formula & space group & system & method & near-Fermi-level density of states (DOS, window half-width ≈ 0.4 eV) [states/eV per atom] \\
\hline
inverse perovskite InLa3N & - & neutral In vacancy, 40 atoms/cell & r2SCAN & 0.644 \\
ordered InP0.5Sb0.5 & R3m & neutral Sb vacancy, 28 atoms/cell & WC & 0.141 \\